With r²SCAN, we obtain for ordered Rb0.25K0.75Cu3Se2 (Pm) a net spin moment of 0.00 μB per atom.

Calculations on ordered Hf0.5Zr1.5N (P-3m1) with r²SCAN (remark: the magnetic order is undecided) yield a net spin moment of 0.13 μB per atom.

Calculations on the K-Au-Pb compound KAu3Pb6 (P21/m) with r²SCAN yield a net spin moment of 0.00 μB per atom.

With r²SCAN+U, we obtain for NiAlO5As (C2/c) (remark: the magnetic order is undecided) a net spin moment of 0.00 μB per atom.

Calculations on Ti6TlB11 (titanium thallium boride) (Cmmm) with r²SCAN (remark: the magnetic order is undecided) yield a net spin moment of 0.01 μB per atom.

Calculations on Gd2Hf3 (Cmcm) with r²SCAN yield a net spin moment of 3.01 μB per atom.

With r²SCAN, we obtain for AlOsRu2ScSi3 (P-1) a net spin moment of 0.00 μB per atom.

Calculations on Mg2TmSbN4 (P2/c) with r²SCAN+rVV10 (remark: 4f moments left out) yield a net spin moment of 0.00 μB per atom.

Calculations on NiGaF7 (nickel gallium fluoride) (P-1) with r²SCAN+rVV10 yield a net spin moment of 0.00 μB per atom.

With r²SCAN, we obtain for AgCu6O8 (silver copper oxide) (Fm-3m) (remark: the magnetic order is undecided) a net spin moment of 0.01 μB per atom.

With r²SCAN, we obtain for Li60AgNb11O60 (Pm) a net spin moment of 0.00 μB per atom.

Calculations on ScBe4C2N (R3m) with r²SCAN yield a net spin moment of 0.00 μB per atom.

Calculations on Al15Ga16Ge2As31 (R3m) with r²SCANh yield a net spin moment of 0.00 μB per atom.

With r²SCAN, we obtain for α-OsP4 (P21/c) a net spin moment of 0.00 μB per atom.

Calculations on CdZnSn2O6 (R-3) with r²SCAN yield a net spin moment of 0.00 μB per atom.

With r²SCAN+rVV10, we obtain for SrZn3O4 (strontium zinc oxide) (Cmc21) a net spin moment of 0.00 μB per atom.

With r²SCAN, we obtain for Zn5Y26SrBaS23 (P4/mmm) a net spin moment of 0.00 μB per atom.

With r²SCAN, we obtain for Al3ZnCu2PdRh (P4/nmm) a net spin moment of 0.00 μB per atom.

With r²SCAN+U, we obtain for Sm2MnInO6 (samarium manganese indium oxide) (P21/c) (remark: 4f moments left out; the magnetic order is undecided) a net spin moment of 0.40 μB per atom.

With r²SCAN, we obtain for CaO2 (Pa-3) a net spin moment of 0.00 μB per atom.

With HSE06, we obtain for Cu2ReO5 (copper rhenium oxide) (C2/m) (remark: the magnetic order is undecided) a net spin moment of 0.12 μB per atom.

With optB86b-vdW, we obtain for ordered InTe0.5S0.5 (R3m) a net spin moment of 0.00 μB per atom.

Calculations on AgBeAlTe3 (silver beryllium aluminum telluride) (P21) with r²SCAN+rVV10 yield a net spin moment of 0.00 μB per atom.

With PBE0, we obtain for t-VLaO4 a net spin moment of 0.00 μB per atom.